DFT results

HSE run on V_O near the a-Al2O3/bixbyite-In2O3(001) interface, 7.2 Å into the bixbyite In2O3 from interface 2, at a site bonded to 4 In (remark: one site in one model; one charge is only metastable; this method missed its lab check; includes rebonding) finished: vertical level above valence band of bixbyite In2O3 (charge +1 to +2) = 2.09 eV, relaxation energy after the vertical transition from charge +1 to +2 = 0.67 eV, 1D configuration coordinate offset ΔQ, charge states +2/+1 = 3.0 amu^½ Å